Computed values

1. trigonal HfSn4S8Se2 (P3m1): r2SCAN+rVV10 hole mass (harmonic mean over directions) 0.337 m_e
2. Ba2ZrSnO6 (P4/mmm): SevenNet-l3i5 (machine-learned potential) bulk modulus 146 GPa